Computed values

compound & theory & remark & high-frequency dielectric constant & static dielectric constant ε0 \\
\hline
a-Si37Te63 (at.%) & r2SCAN+rVV10 & a learned potential made the glass & 8.87 & 12.6 \\